Simulation summary

With r²SCAN+rVV10, we obtain for Cd3(AsO4)2 (P2_1/c, #14) (remark: no self-trapped carrier was found) a self-trapping energy EST for electrons of 0.00 eV. Calculations on CsCu3O2 (P-3m1) with DFT-r2SCAN (remark: no self-trapped carrier was found) yield a self-trapping energy EST for electrons of 0.00 eV. Calculations on the strontium calcium silicide SrCaSi (Pnma, #62) with DFT-r2SCAN (remark: no self-trapped carrier was found) yield a self-trapping energy EST for electrons of 0.00 eV and an EST (electron localised on a metal or metalloid) of 0.00 eV. With DFT-r2SCAN, we obtain for the calcium titanium oxide Ca3Ti2O7 (I4/mmm, #139) (remark: no self-trapped carrier was found) a self-trapping energy EST for electrons of 0.00 eV. With DFT-r2SCAN, we obtain for wurtz-stannite Li2CdGeO4 (remark: no self-trapped carrier was found) a self-trapping energy EST for electrons of 0.00 eV. With DFT-r2SCAN, we obtain for the hafnium zirconium oxide HfZrO4 (Cmmm, #65) a self-trapping energy EST for electrons of 0.36 eV and an electron polaron level below the CBM of 1.26 eV. With DFT-r2SCAN, we obtain for CsTe2O6 (R-3m, #166) (remark: no self-trapped carrier was found) a self-trapping energy EST for electrons of 0.00 eV and an EST (electron localised on a metal or metalloid) of 0.00 eV. Calculations on Mg2InSbN4 (Pmn21) with DFT-r2SCAN (remark: no self-trapped carrier was found) yield a self-trapping energy EST for electrons of 0.00 eV and an EST (electron localised on a metal or metalloid) of 0.00 eV. With DFT-r2SCAN, we obtain for the barium bismuth oxide BaBi2O6 (P-31m, #162) (remark: no self-trapped carrier was found) a self-trapping energy EST for electrons of 0.00 eV and an EST (electron localised on a metal or metalloid) of 0.00 eV. With DFT-r2SCAN, we obtain for the magnesium tin oxide MgSn2O5 (Cmcm, #63) (remark: no self-trapped carrier was found) a self-trapping energy EST for electrons of 0.00 eV. Calculations on the lithium lead oxide Li2PbO3 (C2/c, #15) with DFT-r2SCAN (remark: no self-trapped carrier was found) yield a self-trapping energy EST for electrons of 0.00 eV and an EST (electron localised on a metal or metalloid) of 0.00 eV. With DFT-r2SCAN, we obtain for HfGeO4 (I4_1/a, #88) a self-trapping energy EST for electrons of 0.56 eV and an electron polaron level below the CBM of 2.04 eV. Calculations on the magnesium cadmium tungsten oxide Mg2CdWO6 (P-1, #2) with DFT-r2SCAN yield a self-trapping energy EST for electrons of 0.66 eV, an electron polaron level below the CBM of 1.72 eV and an EST (electron localised on a metal or metalloid) of 0.66 eV. Calculations on the calcium tin oxide CaSnO3 (R-3, #148) with DFT-r2SCAN (remark: no self-trapped carrier was found) yield a self-trapping energy EST for electrons of 0.00 eV and an EST (electron localised on a metal or metalloid) of 0.00 eV. Calculations on orthorhombic Ba2In2O5 with DFT-r2SCAN (remark: no self-trapped carrier was found) yield a self-trapping energy EST for electrons of 0.00 eV. Calculations on the strontium copper oxide Sr4Cu2O7 (Cmmm, #65) with DFT-r2SCAN yield a self-trapping energy EST for electrons of 0.09 eV, an electron polaron level below the CBM of 0.61 eV and an EST (electron localised on a metal or metalloid) of 0.09 eV.